Relaxed structures from a DFT study of Ni substituting for Si at the (112)[1-10] symmetric tilt grain boundary in C11b WSi2

They can include metastable forms and reference structures, such as a clean host or a free molecule. Learned potentials proposed many of the starting structures, and made any amorphous part.

A slab (1 Ni, 111 Si and 56 W atoms), relaxed in r2SCAN with the first 20 atoms held:
168
Lattice="9.0838 0 0 4.5419 9.0292 0 0 0 40.47" pbc="T T F"
Si 5.676 2.762 17.906
Si 10.218 2.762 17.906
Si 5.676 7.276 17.906
Si 10.218 7.276 17.906
Si 3.405 4.038 18.129
Si 7.947 4.038 18.129
Si 7.947 8.552 18.129
Si 12.489 8.552 18.129
W 1.134 0.542 19.252
W 5.676 0.542 19.252
W 5.676 5.057 19.252
W 10.218 5.057 19.252
Si 3.405 4.036 20.371
Si 7.947 4.036 20.371
Si 7.947 8.551 20.371
Si 12.489 8.551 20.371
Si 5.676 2.761 20.596
Si 10.218 2.761 20.596
Si 5.676 7.275 20.596
Si 10.218 7.275 20.596
Si 3.405 2.213 6.501
Si 7.947 2.213 6.501
Si 3.405 6.727 6.501
Si 7.947 6.727 6.501
W 5.676 2.813 7.373
W 10.218 2.813 7.373
W 5.676 7.328 7.373
W 10.218 7.328 7.373
Si 3.405 4.01 7.984
Si 7.947 4.01 7.984
Si 7.947 8.525 7.984
Si 12.489 8.525 7.984
Si 1.135 0.601 8.484
Si 5.676 0.601 8.484
Si 5.676 5.115 8.484
Si 10.218 5.115 8.484
W 3.406 1.74 9.261
W 7.947 1.74 9.261
W 3.406 6.254 9.261
W 7.947 6.254 9.261
Si 5.676 2.853 9.884
Si 10.218 2.853 9.884
Si 5.676 7.367 9.884
Si 10.218 7.367 9.884
Si 3.406 3.996 10.536
Si 7.947 3.996 10.536
Si 7.947 8.51 10.536
Si 12.489 8.51 10.536
W 1.135 0.605 11.209
W 5.677 0.605 11.209
W 5.677 5.119 11.209
W 10.219 5.119 11.209
Si 3.405 1.728 11.84
Si 7.947 1.728 11.84
Si 3.405 6.243 11.84
Si 7.947 6.243 11.84
Si 5.676 2.862 12.527
Si 10.218 2.862 12.527
Si 5.676 7.376 12.527
Si 10.218 7.376 12.527
W 3.405 3.992 13.15
W 7.947 3.992 13.15
W 7.947 8.507 13.15
W 12.489 8.507 13.15
Si 1.134 0.593 13.813
Si 5.676 0.593 13.813
Si 5.676 5.108 13.813
Si 10.218 5.107 13.813
Si 3.405 1.728 14.491
Si 7.947 1.728 14.491
Si 3.405 6.242 14.491
Si 7.947 6.242 14.491
W 5.676 2.853 15.15
W 10.218 2.853 15.15
W 5.676 7.368 15.15
W 10.218 7.368 15.15
Si 3.405 3.988 15.692
Si 7.947 3.988 15.691
Si 7.947 8.503 15.692
Si 12.489 8.503 15.691
Si 1.134 0.586 16.48
Si 5.676 0.586 16.48
Si 5.676 5.101 16.48
Si 10.218 5.101 16.48
W 3.405 1.722 17.039
W 7.947 1.722 17.039
W 3.405 6.237 17.039
W 7.947 6.237 17.039
W 3.405 1.721 21.463
W 7.947 1.721 21.464
W 3.405 6.236 21.463
W 7.947 6.236 21.463
Si 1.134 0.584 22.019
Si 5.676 0.584 22.018
Si 5.676 5.1 22.019
Si 10.218 5.099 22.017
Si 3.405 3.987 22.808
Si 7.947 3.987 22.808
Si 7.947 8.501 22.809
Si 12.489 8.501 22.809
W 5.676 2.851 23.351
W 10.218 2.851 23.35
W 5.676 7.366 23.354
W 10.218 7.366 23.351
Si 3.405 1.729 24.009
Si 7.947 1.729 24.009
Si 3.406 6.244 24.01
Si 7.947 6.244 24.01
Si 1.134 0.592 24.691
Si 5.676 0.591 24.685
Si 5.676 5.107 24.684
Si 10.218 5.106 24.68
W 3.406 3.992 25.352
W 7.946 3.992 25.352
W 7.946 8.506 25.355
W 12.49 8.506 25.355
Si 5.676 2.869 25.977
Si 10.218 2.867 25.972
Si 5.676 7.383 25.982
Si 10.218 7.382 25.975
Si 3.405 1.726 26.653
Si 7.947 1.726 26.653
Si 3.407 6.247 26.663
Si 7.945 6.247 26.662
W 1.134 0.611 27.3
W 5.676 0.608 27.292
W 5.676 5.125 27.298
W 10.218 5.127 27.281
Si 3.406 3.997 27.952
Si 7.947 3.997 27.952
Si 7.94 8.512 27.966
Si 12.496 8.512 27.966
Si 5.676 2.857 28.623
Si 10.218 2.853 28.598
Si 5.676 7.39 28.646
Si 10.218 7.376 28.622
W 3.422 1.73 29.256
W 7.931 1.73 29.256
W 3.412 6.254 29.259
W 7.94 6.254 29.259
Si 5.676 0.606 29.939
Si 5.676 5.13 29.94
Si 10.218 5.132 29.909
Si 1.134 0.638 30.036
Si 3.412 3.985 30.567
Si 7.94 3.985 30.567
Si 7.937 8.486 30.602
Si 12.499 8.486 30.602
W 10.218 2.936 31.113
W 5.676 2.864 31.212
W 5.676 7.385 31.238
W 10.218 7.369 31.207
Si 3.299 1.654 31.919
Si 8.053 1.654 31.919
Si 3.391 6.216 32.004
Si 7.962 6.216 32.004
Si 5.676 0.625 32.504
Si 5.676 5.135 32.519
Si 10.218 5.087 32.495
Ni 1.134 0.946 32.832
W 3.396 3.895 33.062
W 7.955 3.895 33.062
W 7.963 8.435 33.095
W 12.473 8.435 33.095
Si 10.218 3.084 33.85
Si 5.676 3.259 33.915
Si 10.218 7.786 33.92
Si 5.676 7.938 33.884

A slab (1 Ni, 111 Si and 56 W atoms), relaxed in r2SCAN with the first 20 atoms held:
168
Lattice="9.0838 0 0 4.5419 9.0292 0 0 0 40.47" pbc="T T F"
Si 5.676 2.762 17.906
Si 10.218 2.762 17.906
Si 5.676 7.276 17.906
Si 10.218 7.276 17.906
Si 3.405 4.038 18.129
Si 7.947 4.038 18.129
Si 7.947 8.552 18.129
Si 12.489 8.552 18.129
W 1.134 0.542 19.252
W 5.676 0.542 19.252
W 5.676 5.057 19.252
W 10.218 5.057 19.252
Si 3.405 4.036 20.371
Si 7.947 4.036 20.371
Si 7.947 8.551 20.371
Si 12.489 8.551 20.371
Si 5.676 2.761 20.596
Si 10.218 2.761 20.596
Si 5.676 7.275 20.596
Si 10.218 7.275 20.596
Si 3.401 2.214 6.5
Si 7.943 2.214 6.5
Si 3.401 6.729 6.5
Si 7.943 6.729 6.5
W 5.672 2.814 7.373
W 10.214 2.814 7.373
W 5.672 7.329 7.373
W 10.214 7.329 7.373
Si 3.401 4.012 7.985
Si 7.943 4.012 7.985
Si 7.943 8.526 7.985
Si 12.485 8.526 7.985
Si 1.131 0.602 8.484
Si 5.672 0.602 8.484
Si 5.672 5.117 8.484
Si 10.214 5.117 8.484
W 3.402 1.741 9.261
W 7.944 1.741 9.261
W 3.402 6.255 9.261
W 7.944 6.255 9.261
Si 5.673 2.854 9.884
Si 10.215 2.854 9.884
Si 5.673 7.368 9.884
Si 10.215 7.368 9.884
Si 3.402 3.997 10.536
Si 7.944 3.997 10.536
Si 7.944 8.511 10.536
Si 12.486 8.511 10.536
W 1.131 0.605 11.209
W 5.673 0.605 11.209
W 5.673 5.12 11.209
W 10.215 5.12 11.209
Si 3.402 1.729 11.84
Si 7.944 1.729 11.84
Si 3.402 6.244 11.84
Si 7.944 6.244 11.84
Si 5.673 2.862 12.527
Si 10.215 2.862 12.527
Si 5.673 7.377 12.527
Si 10.215 7.377 12.527
W 3.403 3.993 13.15
W 7.944 3.993 13.15
W 7.944 8.507 13.15
W 12.486 8.508 13.15
Si 1.132 0.594 13.814
Si 5.674 0.594 13.814
Si 5.674 5.108 13.813
Si 10.216 5.108 13.813
Si 3.403 1.728 14.491
Si 7.945 1.728 14.491
Si 3.403 6.243 14.491
Si 7.945 6.243 14.491
W 5.674 2.854 15.15
W 10.216 2.854 15.15
W 5.674 7.368 15.15
W 10.216 7.368 15.15
Si 3.404 3.989 15.691
Si 7.945 3.989 15.691
Si 7.945 8.504 15.692
Si 12.487 8.504 15.692
Si 1.133 0.586 16.48
Si 5.675 0.586 16.48
Si 5.675 5.101 16.48
Si 10.217 5.101 16.48
W 3.404 1.722 17.039
W 7.946 1.722 17.039
W 3.404 6.237 17.039
W 7.946 6.237 17.039
W 3.405 1.722 21.463
W 7.947 1.722 21.463
W 3.405 6.238 21.464
W 7.947 6.237 21.463
Si 1.134 0.586 22.018
Si 5.676 0.586 22.018
Si 5.676 5.101 22.018
Si 10.217 5.101 22.018
Si 3.405 3.99 22.808
Si 7.946 3.988 22.808
Si 7.946 8.504 22.809
Si 12.488 8.504 22.809
W 5.676 2.854 23.351
W 10.217 2.854 23.351
W 5.676 7.369 23.352
W 10.216 7.369 23.352
Si 3.404 1.733 24.01
Si 7.946 1.732 24.011
Si 3.404 6.248 24.011
Si 7.946 6.246 24.009
Si 1.133 0.597 24.686
Si 5.675 0.596 24.686
Si 5.675 5.11 24.682
Si 10.217 5.11 24.683
W 3.404 3.998 25.352
W 7.946 3.996 25.354
W 7.946 8.511 25.355
W 12.487 8.511 25.355
Si 5.675 2.873 25.976
Si 10.216 2.873 25.976
Si 5.675 7.389 25.977
Si 10.216 7.389 25.977
Si 3.404 1.733 26.658
Si 7.945 1.734 26.661
Si 3.404 6.251 26.659
Si 7.945 6.25 26.654
W 1.131 0.618 27.292
W 5.677 0.618 27.292
W 5.671 5.131 27.292
W 10.22 5.131 27.292
Si 3.404 4.005 27.956
Si 7.945 4.009 27.955
Si 7.946 8.518 27.967
Si 12.487 8.52 27.964
Si 5.67 2.868 28.623
Si 10.22 2.868 28.623
Si 5.677 7.389 28.621
Si 10.214 7.389 28.621
W 3.404 1.736 29.245
W 7.946 1.758 29.272
W 3.404 6.261 29.268
W 7.945 6.258 29.252
Si 1.151 0.633 29.944
Si 5.656 0.633 29.944
Si 5.677 5.135 29.917
Si 10.214 5.135 29.917
Si 3.403 3.938 30.569
Si 7.946 3.995 30.568
Si 12.488 8.516 30.593
Si 7.946 8.555 30.648
W 5.666 2.893 31.209
W 10.225 2.893 31.209
W 5.664 7.379 31.19
W 10.227 7.379 31.19
Si 7.946 6.201 31.913
Si 7.945 1.728 31.959
Si 3.404 6.276 31.997
Ni 3.404 1.618 32.084
Si 1.248 0.638 32.47
Si 5.56 0.637 32.47
Si 5.659 5.165 32.487
Si 10.232 5.164 32.487
W 3.404 3.928 33.034
W 7.945 3.949 33.059
W 7.946 8.309 33.121
W 12.488 8.511 33.086
Si 5.673 3.357 33.935
Si 10.217 3.355 33.933
Si 5.639 7.834 33.938
Si 10.252 7.834 33.938

A slab (1 Ni, 111 Si and 56 W atoms), relaxed in r2SCAN with the first 20 atoms held:
168
Lattice="9.0838 0 0 4.5419 9.0292 0 0 0 40.47" pbc="T T F"
Si 5.676 2.762 17.906
Si 10.218 2.762 17.906
Si 5.676 7.276 17.906
Si 10.218 7.276 17.906
Si 3.405 4.038 18.129
Si 7.947 4.038 18.129
Si 7.947 8.552 18.129
Si 12.489 8.552 18.129
W 1.134 0.542 19.252
W 5.676 0.542 19.252
W 5.676 5.057 19.252
W 10.218 5.057 19.252
Si 3.405 4.036 20.371
Si 7.947 4.036 20.371
Si 7.947 8.551 20.371
Si 12.489 8.551 20.371
Si 5.676 2.761 20.596
Si 10.218 2.761 20.596
Si 5.676 7.275 20.596
Si 10.218 7.275 20.596
Si 3.501 2.251 6.408
Si 7.913 6.936 6.359
Si 7.958 2.251 6.479
Si 3.399 6.696 6.484
Ni 2.215 0.444 6.66
W 5.641 7.315 7.343
W 5.707 2.838 7.372
W 10.219 2.796 7.38
W 10.227 7.326 7.361
Si 3.404 3.998 7.97
Si 7.971 4.019 7.985
Si 12.471 8.496 7.984
Si 8.109 8.517 8.076
Si 5.717 0.624 8.476
Si 5.686 5.107 8.494
Si 10.221 5.118 8.455
Si 1.05 0.587 8.564
W 3.417 1.746 9.26
W 7.956 1.743 9.265
W 3.408 6.246 9.257
W 7.941 6.266 9.253
Si 5.671 2.86 9.881
Si 10.226 2.862 9.886
Si 5.676 7.361 9.872
Si 10.229 7.363 9.879
Si 3.412 3.996 10.536
Si 7.947 3.999 10.541
Si 12.483 8.504 10.541
Si 7.938 8.513 10.553
W 1.132 0.603 11.209
W 5.677 0.606 11.207
W 5.68 5.117 11.211
W 10.218 5.119 11.205
Si 3.402 1.732 11.838
Si 7.946 1.73 11.841
Si 3.407 6.24 11.839
Si 7.948 6.244 11.833
Si 5.678 2.864 12.526
Si 10.217 2.862 12.529
Si 5.676 7.374 12.527
Si 10.218 7.377 12.526
W 3.403 3.993 13.149
W 12.49 8.506 13.149
W 7.949 3.992 13.151
W 7.947 8.508 13.15
Si 1.134 0.592 13.817
Si 5.676 0.593 13.813
Si 5.676 5.107 13.815
Si 10.218 5.108 13.812
Si 3.405 1.728 14.491
Si 7.947 1.728 14.491
Si 3.406 6.242 14.491
Si 7.947 6.243 14.491
W 5.676 2.853 15.15
W 5.676 7.367 15.15
W 10.218 7.368 15.149
W 10.218 2.853 15.15
Si 3.405 3.989 15.692
Si 7.947 3.988 15.692
Si 7.947 8.503 15.692
Si 12.489 8.503 15.692
Si 1.134 0.586 16.482
Si 5.676 0.586 16.48
Si 5.676 5.1 16.481
Si 10.218 5.101 16.48
W 3.405 1.722 17.039
W 7.947 1.722 17.039
W 3.405 6.237 17.038
W 7.947 6.237 17.038
W 3.405 1.72 21.464
W 7.947 1.72 21.464
W 3.405 6.235 21.464
W 7.947 6.235 21.464
Si 1.134 0.584 22.02
Si 5.676 0.583 22.018
Si 5.676 5.098 22.019
Si 10.218 5.098 22.019
Si 3.405 3.985 22.809
Si 7.947 3.985 22.809
Si 7.947 8.5 22.809
Si 12.489 8.5 22.809
W 5.676 2.849 23.351
W 10.218 2.849 23.352
W 5.676 7.364 23.352
W 10.218 7.364 23.352
Si 3.405 1.727 24.011
Si 7.947 1.727 24.011
Si 3.405 6.242 24.011
Si 7.947 6.242 24.011
Si 1.134 0.589 24.686
Si 5.676 0.589 24.683
Si 5.676 5.104 24.683
Si 10.217 5.104 24.685
W 3.405 3.989 25.354
W 7.946 3.989 25.354
W 7.947 8.503 25.354
W 12.488 8.503 25.354
Si 5.675 2.865 25.976
Si 10.217 2.865 25.976
Si 5.676 7.38 25.978
Si 10.217 7.379 25.975
Si 3.405 1.727 26.659
Si 7.946 1.727 26.659
Si 3.406 6.242 26.663
Si 7.945 6.242 26.663
W 1.134 0.608 27.293
W 5.676 0.606 27.293
W 5.676 5.122 27.291
W 10.217 5.123 27.293
Si 3.405 3.997 27.959
Si 7.947 3.997 27.958
Si 7.944 8.51 27.958
Si 12.491 8.51 27.958
Si 5.676 2.859 28.62
Si 10.217 2.856 28.617
Si 5.675 7.375 28.634
Si 10.217 7.37 28.62
W 3.408 1.736 29.253
W 7.944 1.736 29.253
W 3.401 6.249 29.262
W 7.95 6.25 29.262
Si 5.676 0.61 29.919
Si 5.676 5.124 29.923
Si 10.218 5.125 29.936
Si 1.134 0.622 29.96
Si 3.405 3.986 30.587
Si 7.947 3.986 30.587
Si 7.945 8.502 30.577
Si 12.49 8.502 30.577
W 5.676 2.874 31.201
W 10.217 2.869 31.188
W 5.676 7.388 31.181
W 10.218 7.379 31.202
Si 3.37 1.727 31.97
Si 7.981 1.727 31.969
Si 3.419 6.254 31.992
Si 7.933 6.254 31.991
Si 5.675 0.619 32.461
Si 10.217 5.133 32.517
Si 5.675 5.153 32.486
Si 1.133 0.55 32.6
W 3.402 3.932 33.09
W 7.948 3.933 33.09
W 7.975 8.496 33.059
W 12.459 8.496 33.059
Si 10.217 3.175 33.865
Si 10.217 7.814 33.931
Si 5.675 3.352 33.962

A slab (112 Si and 56 W atoms), relaxed in r2SCAN with the first 20 atoms held:
168
Lattice="9.0838 0 0 4.5419 9.0292 0 0 0 40.47" pbc="T T F"
Si 5.676 2.762 17.906
Si 10.218 2.762 17.906
Si 5.676 7.276 17.906
Si 10.218 7.276 17.906
Si 3.405 4.038 18.129
Si 7.947 4.038 18.129
Si 7.947 8.552 18.129
Si 12.489 8.552 18.129
W 1.134 0.542 19.252
W 5.676 0.542 19.252
W 5.676 5.057 19.252
W 10.218 5.057 19.252
Si 3.405 4.036 20.371
Si 7.947 4.036 20.371
Si 7.947 8.551 20.371
Si 12.489 8.551 20.371
Si 5.676 2.761 20.596
Si 10.218 2.761 20.596
Si 5.676 7.275 20.596
Si 10.218 7.275 20.596
Si 3.407 2.213 6.5
Si 7.949 2.213 6.5
Si 3.407 6.729 6.5
Si 7.949 6.729 6.5
W 5.678 2.813 7.373
W 10.22 2.813 7.373
W 5.678 7.328 7.373
W 10.22 7.329 7.373
Si 3.407 4.011 7.984
Si 7.949 4.01 7.984
Si 7.949 8.526 7.984
Si 12.491 8.526 7.984
Si 1.136 0.601 8.485
Si 5.678 0.601 8.484
Si 5.678 5.116 8.483
Si 10.22 5.116 8.483
W 3.407 1.74 9.261
W 7.949 1.74 9.261
W 3.407 6.254 9.261
W 7.949 6.255 9.261
Si 5.678 2.853 9.884
Si 10.22 2.853 9.884
Si 5.678 7.367 9.884
Si 10.22 7.367 9.884
Si 3.407 3.996 10.535
Si 7.949 3.996 10.535
Si 7.949 8.511 10.535
Si 12.491 8.511 10.535
W 1.136 0.605 11.208
W 5.678 0.605 11.209
W 5.678 5.119 11.208
W 10.22 5.119 11.209
Si 3.406 1.729 11.84
Si 7.948 1.729 11.84
Si 3.406 6.243 11.84
Si 7.948 6.243 11.84
Si 5.677 2.862 12.527
Si 10.219 2.862 12.527
Si 5.677 7.376 12.527
Si 10.219 7.376 12.527
W 3.406 3.992 13.15
W 7.948 3.992 13.15
W 7.948 8.507 13.15
W 12.49 8.507 13.15
Si 1.135 0.593 13.813
Si 5.677 0.593 13.813
Si 5.677 5.108 13.813
Si 10.219 5.108 13.813
Si 3.406 1.728 14.491
Si 7.948 1.728 14.491
Si 3.406 6.243 14.491
Si 7.948 6.243 14.491
W 5.677 2.853 15.15
W 10.219 2.853 15.15
W 5.677 7.368 15.15
W 10.219 7.368 15.15
Si 3.406 3.989 15.691
Si 7.948 3.989 15.691
Si 7.948 8.503 15.691
Si 12.489 8.503 15.691
Si 1.135 0.586 16.48
Si 5.677 0.586 16.48
Si 5.677 5.101 16.48
Si 10.219 5.101 16.48
W 3.406 1.722 17.039
W 7.948 1.722 17.039
W 3.406 6.237 17.039
W 7.948 6.237 17.039
W 3.405 1.721 21.464
W 7.947 1.721 21.464
W 3.405 6.235 21.464
W 7.947 6.235 21.464
Si 1.134 0.585 22.018
Si 5.676 0.585 22.018
Si 5.676 5.099 22.018
Si 10.218 5.099 22.018
Si 3.405 3.987 22.809
Si 7.947 3.987 22.809
Si 7.947 8.502 22.809
Si 12.489 8.502 22.809
W 5.676 2.852 23.352
W 10.218 2.852 23.352
W 5.676 7.366 23.352
W 10.218 7.366 23.352
Si 3.405 1.73 24.011
Si 7.947 1.73 24.011
Si 3.405 6.245 24.011
Si 7.947 6.245 24.011
Si 1.134 0.592 24.683
Si 5.676 0.592 24.683
Si 5.676 5.107 24.683
Si 10.218 5.107 24.683
W 3.405 3.993 25.355
W 7.947 3.993 25.355
W 7.947 8.507 25.355
W 12.489 8.507 25.355
Si 5.676 2.869 25.975
Si 10.218 2.869 25.975
Si 5.676 7.384 25.975
Si 10.218 7.384 25.975
Si 3.405 1.732 26.66
Si 7.947 1.732 26.66
Si 3.405 6.247 26.66
Si 7.946 6.247 26.66
W 1.134 0.613 27.294
W 5.676 0.613 27.294
W 5.676 5.128 27.294
W 10.218 5.128 27.294
Si 3.405 4.001 27.957
Si 7.947 4.001 27.957
Si 7.947 8.516 27.958
Si 12.489 8.516 27.958
Si 5.676 2.864 28.621
Si 10.218 2.864 28.621
Si 5.676 7.378 28.622
Si 10.218 7.378 28.621
W 3.405 1.742 29.259
W 7.947 1.742 29.259
W 3.405 6.257 29.259
W 7.947 6.257 29.259
Si 1.134 0.618 29.923
Si 5.676 0.618 29.923
Si 5.676 5.133 29.923
Si 10.218 5.133 29.923
Si 3.405 3.991 30.586
Si 7.947 3.991 30.586
Si 7.947 8.506 30.586
Si 12.489 8.506 30.586
W 5.676 2.877 31.201
W 10.218 2.877 31.201
W 5.676 7.392 31.202
W 10.218 7.392 31.201
Si 3.405 1.74 31.983
Si 7.946 1.74 31.983
Si 3.405 6.255 31.985
Si 7.947 6.255 31.985
Si 1.134 0.634 32.476
Si 5.676 0.633 32.476
Si 5.676 5.147 32.477
Si 10.218 5.147 32.476
W 3.405 3.951 33.094
W 7.946 3.951 33.094
W 7.947 8.468 33.094
W 12.488 8.468 33.094
Si 5.675 3.354 33.966
Si 10.217 3.354 33.966
Si 5.676 7.871 33.967
Si 10.217 7.87 33.967
